Computed values

Crystal & Symmetry & Theory & Result \\
\hline
NaAlF$_{4}$ & Cmcm & r²SCAN & rigidity modulus 45 GPa; E 112 GPa \\
ordered MnFe$_{2}$Ge$_{0.5}$Si$_{0.5}$ & R$\bar{3}$m & r²SCAN & ρ 7.73 g/cm3; energy relative to competing phases 110 meV/atom; cohesive energy (E$_{coh}$) 4.29 eV per atom; DOS at E$_{F}$ 0.53 per eV per atom \\